Simulation summary

tetragonal zinc silicate (I-42m) by HLE17 → calculated energy gap 4.17 eV [lab value: Zn2SiO4 (willemite, R-3): band gap 5.4 eV]
trigonal Ba3HfO9TiZr (P3m1), -1% biaxial strain in the (0001) plane by DFT-HSE06 → calculated energy gap 4.17 eV
tetragonal ordered BaS0.25Se0.75 (P4/mmm) by PET-OMat-S (machine-learned potential) → lowest optical-branch frequency at the BZ center (negative for an imaginary mode) 39.40 cm^-1
Zr2Te3SeCl4 (Cm) by r2SCAN0 → mean atomic volume 30.1 Å^3/atom
tetragonal GeSi2 (I41/amd), +0.8% biaxial strain in the (001) plane by GFN1-xTB (tight binding) → strain energy 1.050 meV/atom, mean in-plane stress (negative in compression) 0.914 GPa
Sc2HfP2 (Immm) by DFT-HSE06 → lowest optical-branch frequency at the BZ center (negative for an imaginary mode) 49.48 cm^-1
tetragonal Ba2O6ScTa (I4/m), on the lattice of Sr2ScTaO6 by DFT-PBEsol (remark: without LO-TO splitting) → highest phonon wavenumber at q = 0 (without LO–TO splitting) 884 cm^-1
hexagonal BePRb (P63/mmc) by PET-OMAD-S (machine-learned potential) → bulk modulus K 42 GPa
SnFe3Ge2 (P6/mmm) by DFT-r2SCAN → lowest optical-branch frequency at the BZ center (negative for an imaginary mode) 68.45 cm^-1
tetragonal CuPd2 (I4/mmm) by DFT-PBEsol (remark: without LO-TO splitting) → highest phonon wavenumber at q = 0 (without LO–TO splitting) 228 cm^-1
monoclinic CsInO4RbTl (P2/m) by TASK → electron effective mass m* 0.40 m_e
Be4Te3O (P-43m) by MACE-MPA-0 (machine-learned potential) → Hill shear modulus 34.41 GPa, Hill Young's modulus EH 91.44 GPa, elastic stiffness coefficient c11 118.0 GPa, elastic stiffness coefficient c12 74.33 GPa, elastic stiffness coefficient c44 46.68 GPa, isotropic Poisson ratio (VRH) 0.329